Calculated properties

HfSeS, sheet
functional: DFT (PBEsol)
EA: 5.1 eV

MnBi2Se2Te2, sheet
functional: DFT (PBE)
EA: 4.5 eV